Calculated properties

| compound | system | theory | remark | result |
|---|---|---|---|---|
| bare ruthenium(0001) | reaction Ru(dmpd)2 → C14H21Ru* + H* (by C-H scission; Ru(dmpd)2 = bis(2,4-dimethylpentadienyl)ruthenium), surface cell area 1.01 nm² | optB88-vdW//r2SCAN+rVV10 | not checked against measurements | reaction energy with the products still adsorbed and the surface annealed, referenced to the separated reactants -3.37 eV |
| MoO(CH3)Cl2* + H* → MoOCl2* + CH4* on Mo(110) | - | RPBE//rev-vdW-DF2 | this method puts whole depositions too far uphill; a bond is so stretched that an adsorbate may be little more than its pieces | reaction energy relative to isolated adsorbed species, without coadsorbate interactions 0.03 eV |
| the reaction CCHCH(O)CHC* → CCHCHCHC* + O* on Ir(111) | - | RPBE//rev-vdW-DF2 | not checked against measurements | reaction energy relative to isolated adsorbed species, without coadsorbate interactions -0.76 eV |
| dried amorphous SiO2, with strained, exposed Si and 1.4 free OH per nm² | reaction MoO2Cl2 → MoO2Cl2* (in which the surface's O-Si bond parts) at a full inhibitor layer of (dimethylamino)trimethylsilane (bound by SiMe3(NMe2) → SiC3H9* + C2H6N*; 0.7 per nm²), 1.45 nm² cell | HSE06-D3(BJ)//r2SCAN+rVV10 | not checked against measurements; one patch of a glass that a learned potential made; the slab has a lower form | ΔE_rxn (separated reactants → adsorbed products) -1.73 eV |
| breakdown of CCN already adsorbed on Si-terminated NbSi2(10-12) into CN* and adsorbed C | - | optB88-vdW//rev-vdW-DF2 | not checked against measurements; the surface itself rearranges | reaction energy relative to isolated adsorbed species, without coadsorbate interactions 0.66 eV |
| CH3CH(CH3)NC(CH3)NC(CH2)CH3(ads) → CH3CH(CH3)NC(CH3)NC(CH)CH3(ads) + H(ads) on CoSi(100) with mixed Co/Si termination | - | r2SCAN+rVV10//rev-vdW-DF2 | not checked against measurements; the slab's lower magnetic state isn't used | reaction energy relative to isolated adsorbed species, without coadsorbate interactions 1.06 eV |
| CH3OH* → CH3O* + H* step on the Ni-terminated δ-Ni2Si(100) slab (axes b < a < c) | - | optB88-vdW//rev-vdW-DF2 | not checked against measurements | reaction energy relative to isolated adsorbed species, without coadsorbate interactions -0.27 eV |